Simulation summary

compound, case, functional, remark, C_Q(¹⁷O) [MHz]
amorphous InGaZnO4 of low density (5.24 g/cm³), "O atom (bonded to 2 In and 1 Ga; 3.76 Å from the defect) at an O vacancy holding one H (charge +1; as H on metal; the missing O was bonded to 2 Ga and 1 Zn; nearest metals Ga at 1.8 Å, Ga at 2.1 Å, Zn at 2.7 Å, In at 3.6 Å and In at 3.9 Å)", HSE06 on r2SCAN geometries, such values missed their lab check; a learned potential made the glass, 5.93